Within r2SCAN+rVV10, a film of cubic Xe (110) on cubic ZnGa$_{2}$O$_{4}$ (110) is found to have a separation work of 0.297 J/m^2, a shortest distance across the interface of 3.28 angstrom and a potential step due to the interface dipole of -0.720 eV.
Within r2SCAN+rVV10, a film of orthorhombic SrRuO$_{3}$ (010) on perovskite CaSnO$_{3}$ (010) (remark: this method failed a lab check: work of separation) is found to have a separation work of 2.96 J/m^2.
a film of rutile RuO$_{2}$ (110) on tetragonal Mo$_{3}$B$_{2}$ (100) was studied in r2SCAN+rVV10, where its separation work equals 4.21 J/m^2, its shortest distance across the interface equals 1.37 angstrom and its contact potential equals 0.989 eV.
Within r2SCAN+rVV10, a film of tetragonal AlGaAs$_{2}$ (100) [zincblende (110)] on monoclinic Ba$_{3}$As$_{14}$ (010) is found to have a separation work of 0.545 J/m^2, a shortest distance across the interface of 2.42 angstrom and a potential step due to the interface dipole of -0.108 eV.